Simulation summary

Task: estimate the r2SCAN+rVV10 result for a (11-20)-oriented Ga<sub>2</sub>Al<sub>2</sub>BAs<sub>5</sub> surface (R3m, #160) (5.8 Å film).
Answer: calculated band-gap energy 0.2 eV

Q: What does mBEEF give for a lead-for-molybdenum substitution in beta-MoGe<sub>2</sub> (I4/mmm, #139) (6.25% Pb)?
A: The DOS within ~0.4 eV of E<sub>F</sub> is 0.296 states/eV per atom.

Q: What does MACE-MPA-0 (machine-learned potential) give for VInO<sub>3</sub> (R3c, #161)?
A: The polycrystalline shear wave velocity is 3.193 km/s and the elastic Debye temperature θ<sub>D</sub> is 470.0 K.

Q: What does r2SCAN+rVV10 give for MoWNi8 (P2/m) (remark: doubtful: it includes the strain energy of another functional's geometry)?
A: The ΔE<sub>f</sub> is 0.2 eV per atom.

Task: estimate the PBEsol result for a neutral N interstitial in Y2ScZr3N6 (C2/m) (36-atom cell).
Answer: DOS within ~0.4 eV of E<sub>F</sub> 0.242 states/eV per atom

Task: estimate the HSE06 result for a (11-20)-oriented MgCd<sub>3</sub>Se<sub>3</sub>Te surface (P3m1, #156) (4.4 Å film).
Answer: E<sub>surf</sub> 0.2 J/m^2

Q: What does r2SCAN+SOC give for a neutral Zr vacancy (site 1 of 3) in Zr7TiN8 (P4/mmm) (32-atom cell, from the pure elements) (remark: doubtful: it includes the strain energy of another functional's geometry)?
A: The formation energy E<sub>f</sub> is 3.1 eV.

Q: What does r2SCAN+D3(BJ) give for a two-dimensional crystal of Hf<sub>2</sub>TaS<sub>5</sub>Te (Cm, #8) (1 layer) (remark: doubtful)?
A: The vacuum work function is 4.9 eV.

Q: What does LDA give for Cu substituting for Pb (next to 6 Te) in Pb2SnSTe2 (P3m1) (1 in 8)?
A: The calculated widest band gap in the vicinity of the Fermi level is 0.457 eV and the calculated E<sub>gap</sub> (HOMO-LUMO) is 0.000 eV.

Q: What does r2SCAN+D3(BJ) give for Ca<sub>3</sub>RhIn<sub>3</sub>Ge<sub>2</sub> (P-62m, #189)?
A: The ΔE<sub>f</sub> is -0.7 eV per atom.

Task: estimate the PBEsol result for a tungsten-for-magnesium substitution in MgGeO<sub>3</sub> ilmenite (1 in 8) (remark: doubtful: the moment doesn't fit the electron count, so bands are partly filled on this k-mesh).
Answer: total spin moment per cell 2.518 μ_B and highest spin moment of any atom 1.868 μ_B

Q: What does GAM give for a neutral In vacancy (site 2 of 3) in In3Al2N3As2 (Cm) (30-atom cell)?
A: The DOS within ~0.4 eV of E<sub>F</sub> is 0.296 states/eV per atom.

Q: What does LDA give for a lead-for-indium substitution (next to 6 Au and 4 Cu) in Au<sub>3</sub>CuIn<sub>2</sub> (P4mm, #99) (1 in 8) (remark: doubtful: it includes the strain energy of another functional's geometry)?
A: The substitutional energy is 0.8 eV.

Task: estimate the PBEsol result for a (100)-oriented WAg surface (Cmme, #67) (7.9 Å film).
Answer: DOS within ~0.2 eV of E<sub>F</sub> 0.451 states/eV per atom

Task: estimate the vdW-DF2 result for a bismuth-for-titanium substitution in ZrTiSe<sub>4</sub> (P2/m, #10) (1 in 4).
Answer: DOS within ~0.4 eV of E<sub>F</sub> 0.282 states/eV per atom

Task: estimate the r2SCAN result for a neutral C interstitial in Ca3Pt2Ge3 (P21/m) (32-atom cell).
Answer: greatest distance moved by any host atom 0.277 Å

Task: estimate the LDA (VWN) result for Sc<sub>2</sub>InAlC (P4/mmm, #123).
Answer: DOS within ~0.4 eV of E<sub>F</sub> 0.287 states/eV per atom

Q: What does HSE06 give for Zn<sub>2</sub>In<sub>2</sub>GaGe (P1, #1)?
A: The cell volume per atom is 20 Å³/atom.

Task: estimate the r2SCAN result for Ag substituting for Ti (14-fold site) in Ti (P6/mmm) (1 in 36).
Answer: substitutional energy 0.8 eV

Task: estimate the SCAN+rVV10 result for In<sub>6</sub>N<sub>2</sub>AsPSb<sub>2</sub> (Cm, #8) (remark: doubtful: it includes the strain energy of another functional's geometry).
Answer: enthalpy of mixing ΔH<sub>mix</sub> from the P3m1 end members In<sub>3</sub>NAsSb and In<sub>3</sub>NPSb 0.237 meV per atom

Q: What does LDA give for Zr<sub>2</sub>C (P-3m1, #164)?
A: The DOS within ~0.4 eV of E<sub>F</sub> is 0.859 states/eV per atom.

Q: What does r2SCAN give for CdZn<sub>2</sub>SSe<sub>2</sub> (I-4m2, #119)?
A: The cell length a is 4.027 Å and the c-axis length is 17.37 Å.

Task: estimate the BEEF-vdW result for WTi<sub>2</sub>Si<sub>2</sub>C<sub>5</sub> (R3m, #160) (remark: doubtful: the average over energy may be far from the value at the Fermi level itself, and can even change the other way).
Answer: DOS within ~0.4 eV of E<sub>F</sub> 0.286 states/eV per atom

Q: What does r2SCAN give for BaCuSO (Pmmm, #47)?
A: The polycrystalline shear wave velocity is 1.996 km/s and the elastic Debye temperature θ<sub>D</sub> is 246.3 K.